Calculated properties

* Y2InSn3 (Cmmm, orthorhombic): optB86b-vdW mass per unit volume 7.05 g cm⁻³, formation energy ΔEcp relative to the most competing phases 8 meV atom⁻¹, DOS at the Fermi level 0.45 per eV per atom
* Hf3SnN (Cmcm, orthorhombic): DFT (PBEsol) mass per unit volume 12.85 g cm⁻³, formation energy ΔEcp relative to the most competing phases -10 meV atom⁻¹, DOS at the Fermi level 0.51 per eV per atom